SevenNet-l3i5 (machine-learned potential) gives Hf₃Si₂ in P4/mbm a C44 of 79.93 GPa, a Poisson's ratio (Voigt–Reuss–Hill average) of 0.291, a longitudinal sound velocity vl (polycrystalline) of 4.620 km/s, a polycrystalline shear wave velocity of 2.508 km/s and a Debye temperature from elastic constants of 317.0 K.